With r²SCAN+rVV10, we obtain for hexagonal RePd3 (No. 187) a ratio of the second-greatest to the greatest of the three principal plasma energies of 1, a share of sunlight that a flat surface absorbs of 29 %, a transmittance of daylight through a film 10 nm thick of 17 %, a plasmonic quality −ε1/ε2 at 1064 nm of 0.49, a reflectance at 1064 nm of 77 % and a contrast of the reflectance between polarisations at 1064 nm of 1 points.

Calculations on parkerite-type Ni3Bi2Se2 with r²SCAN+rVV10 yield a ratio of the second-greatest to the greatest of the three principal plasma energies of 0.92, a share of sunlight that a flat surface absorbs of 44 %, a transmittance of daylight through a film 10 nm thick of 25 %, a plasmonic quality −ε1/ε2 at 633 nm of 0.00, a reflectance at 633 nm of 53 % and a contrast of the reflectance between polarisations at 633 nm of 7 points.

With r2SCAN meta-GGA, we obtain for tetragonal FeNi8 (No. 139) a ratio of the second-greatest to the greatest of the three principal plasma energies of 1, a share of sunlight that a flat surface absorbs of 29 %, a transmittance of daylight through a film 200 nm thick of 0.00 %, a plasmonic quality −ε1/ε2 at 555 nm of 0.56, a reflectance at 555 nm of 68 % and a contrast of the reflectance between polarisations at 555 nm of 0 points.

Calculations on La3SiN (Pnma) with r2SCAN meta-GGA yield a ratio of the second-greatest to the greatest of the three principal plasma energies of 0.82, a share of sunlight that a flat surface absorbs of 52 %, a transmittance of daylight through a film 10 nm thick of 32 %, a plasmonic quality −ε1/ε2 at 532 nm of 0.00, a reflectance at 532 nm of 45 % and a contrast of the reflectance between polarisations at 532 nm of 5 points.

With r2SCAN meta-GGA, we obtain for SrCa2Zn4 (Immm) a ratio of the second-greatest to the greatest of the three principal plasma energies of 0.86, a share of sunlight that a flat surface absorbs of 27 %, a transmittance of daylight through a film 200 nm thick of 0.00 %, a plasmonic quality −ε1/ε2 at 555 nm of 1.46, a reflectance at 555 nm of 71 % and a contrast of the reflectance between polarisations at 555 nm of 21 points.

Calculations on hexagonal Sc2BiAs (No. 194) with r²SCAN+rVV10 yield a ratio of the second-greatest to the greatest of the three principal plasma energies of 1, a share of sunlight that a flat surface absorbs of 56 %, a transmittance of daylight through a film 10 nm thick of 27 %, a plasmonic quality −ε1/ε2 at 1064 nm of 0.00, a reflectance at 1064 nm of 48 % and a contrast of the reflectance between polarisations at 1064 nm of 1 points.

Calculations on rhombohedral Ba5Al9 (No. 166) with r2SCAN meta-GGA yield a ratio of the second-greatest to the greatest of the three principal plasma energies of 1, a share of sunlight that a flat surface absorbs of 43 %, a transmittance of daylight through a film 10 nm thick of 21 %, a plasmonic quality −ε1/ε2 at 800 nm of 0.00, a reflectance at 800 nm of 54 % and a contrast of the reflectance between polarisations at 800 nm of 6 points.

Calculations on Fe5Al2B (I4/mcm) with r2SCAN meta-GGA yield a ratio of the second-greatest to the greatest of the three principal plasma energies of 0.56, a share of sunlight that a flat surface absorbs of 40 %, a transmittance of daylight through a film 10 nm thick of 22 %, a plasmonic quality −ε1/ε2 at 633 nm of 0.15, a reflectance at 633 nm of 59 % and a contrast of the reflectance between polarisations at 633 nm of 0 points.

With r2SCAN meta-GGA, we obtain for Y3Ge3Si2 (P-62m) a ratio of the second-greatest to the greatest of the three principal plasma energies of 0.98, a share of sunlight that a flat surface absorbs of 43 %, a transmittance of daylight through a film 200 nm thick of 0.00 %, a plasmonic quality −ε1/ε2 at 555 nm of 0.00, a reflectance at 555 nm of 54 % and a contrast of the reflectance between polarisations at 555 nm of 5 points.

With r2SCAN meta-GGA, we obtain for Chevrel-phase Mo3S4 a ratio of the second-greatest to the greatest of the three principal plasma energies of 1, a share of sunlight that a flat surface absorbs of 59 %, a transmittance of daylight through a film 200 nm thick of 0.00 %, a plasmonic quality −ε1/ε2 at 555 nm of 0.00, a reflectance at 555 nm of 41 % and a contrast of the reflectance between polarisations at 555 nm of 0 points.

Calculations on monoclinic Sc4SiTe3 (No. 13) with r²SCAN+rVV10 yield a ratio of the second-greatest to the greatest of the three principal plasma energies of 0.72, a share of sunlight that a flat surface absorbs of 61 %, a plasmonic quality −ε1/ε2 at 800 nm of 0.00, a reflectance at 800 nm of 34 % and a contrast of the reflectance between polarisations at 800 nm of 6 points.

With r²SCAN+rVV10, we obtain for rhombohedral SrHfSb2 (No. 166) a ratio of the second-greatest to the greatest of the three principal plasma energies of 1, a share of sunlight that a flat surface absorbs of 58 % and a transmittance of daylight through a film 10 nm thick of 48.5 %.

With r2SCAN meta-GGA, we obtain for tetragonal Hf2NbTc3 (No. 123) a ratio of the second-greatest to the greatest of the three principal plasma energies of 1, a share of sunlight that a flat surface absorbs of 40 %, a transmittance of daylight through a film 10 nm thick of 21 %, a plasmonic quality −ε1/ε2 at 633 nm of 0.00, a reflectance at 633 nm of 46 % and a contrast of the reflectance between polarisations at 633 nm of 0 points.

Calculations on Pd5Te2 (C2/m) with r2SCAN meta-GGA yield a ratio of the second-greatest to the greatest of the three principal plasma energies of 0.94, a share of sunlight that a flat surface absorbs of 40 %, a transmittance of daylight through a film 10 nm thick of 33 %, a plasmonic quality −ε1/ε2 at 633 nm of 0.22, a reflectance at 633 nm of 53 % and a contrast of the reflectance between polarisations at 633 nm of 13 points.

With r2SCAN meta-GGA, we obtain for hexagonal Ti3C2Sb (No. 194) a ratio of the second-greatest to the greatest of the three principal plasma energies of 1, a share of sunlight that a flat surface absorbs of 42 %, a transmittance of daylight through a film 10 nm thick of 36 %, a plasmonic quality −ε1/ε2 at 633 nm of 0.32, a reflectance at 633 nm of 56 % and a contrast of the reflectance between polarisations at 633 nm of 1 points.

With r2SCAN meta-GGA, we obtain for monoclinic RhIr2Te6 (No. 12) a ratio of the second-greatest to the greatest of the three principal plasma energies of 0.80, a share of sunlight that a flat surface absorbs of 51 %, a transmittance of daylight through a film 10 nm thick of 19 %, a plasmonic quality −ε1/ε2 at 633 nm of 0.00, a reflectance at 633 nm of 49 % and a contrast of the reflectance between polarisations at 633 nm of 4 points.